compound & symmetry & case & functional & result \\
\hline
LiSc$_2$BiO$_6$ & R3, No. 146 & -2.25% equibiaxial strain in (0001) & HSE06 & (0001) out-of-plane strain 1.731 % \\
barium nickelate & P6$_{3}$mc, No. 186 & biaxially strained by +1.5% in the (0001) plane & HSE06 & calculated minimum vertical band gap 3.160 eV \\